Calculated properties

Au4 Pt4 Zr1 in I4/mmm was studied in GGA-PBEsol, where its cell volume per atom equals 16 Å3/atom.
Within r2SCAN+SOC, Nb4InSnC2 in P-6m2 is found to have a density of electronic states g(E) within roughly 0.2 eV on either side of the Fermi level of 0.459 states/eV per atom.
Within rev-vdW-DF2, alpha-titanium(III) chloride in R-3 (in the VCl3 lattice) is found to have a net magnetic moment μ of 0.2 Bohr magnetons per atom.
Within r²SCAN, Cr1 F6 Rh1 in P-31c (in the CuRhF6 lattice) is found to have a highest spin magnetic moment among all atomic sites of 2.836 μ_B.
Within PBE0, CsOsF6 (caesium hexafluoroosmate(V)) in R-3m is found to have a net magnetic moment μ of 0.4 Bohr magnetons per atom.
Within GGA-PBEsol, MnGa2Al6 in P-62m (+2% uniaxial strain along [0001], other dimensions held) is found to have a strain energy E_s of 2.445 meV per atom and a uniaxial stress (tension positive) of 2.461 GPa.
Within DD-PBE0, C4 Co1 O4 Rb1 in I-4 (in the CsCoC4O4 lattice) is found to have a theoretical band-gap energy of 6.7 eV.
Ba2 Cl6 Cu1 in I4/mmm was studied in SevenNet-0 (machine-learned potential), where its bulk modulus B equals 33 GPa.
Within HSE, Mn1 Pd8 in I4/mmm ((110) in-plane biaxial strain of -1.5%, no out-of-plane cell relaxation) is found to have a net magnetic moment μ of 0.8 Bohr magnetons per atom.
NaTaF6 (sodium hexafluorotantalate) in P4_2/mcm was studied in r²SCAN (remark: doubtful), where its CBM effective mass equals 6.37 m0.
Within HSE, ordered Ba0.5Sr0.5LiP in P-3m1 (remark: doubtful: it includes the strain energy of another functional's geometry) is found to have an E_form of -1.1 eV/atom.
Within r²SCAN, Al4 Mn1 Pd2 in R-3m (remark: doubtful) is found to have an E_form of -0.6 eV/atom.
Within TM, Al4 S2 Se3 in C2/m is found to have a density of electronic states g(E) within roughly 0.2 eV on either side of the Fermi level of 0.220 states/eV per atom.
Within r2SCAN+rVV10, Ca6 Ir1 O1 in P-31m (remark: doubtful: the average over energy may be far from the value at the Fermi level itself, and can even change the other way) is found to have a density of electronic states g(E) within roughly 0.2 eV on either side of the Fermi level of 0.602 states/eV per atom.
Within HSE06@PBE, a 2D sheet of Ge3 S4 Se1 Te1 (in the Sn3TeSeS4 lattice) (remark: doubtful) is found to have an electron affinity χ of 5.6 eV.
Within HSE, Co1 Fe10 Pd1 in C2/m (+2% strain applied along the [010] axis) is found to have a theoretical band-gap energy of 0.0 eV.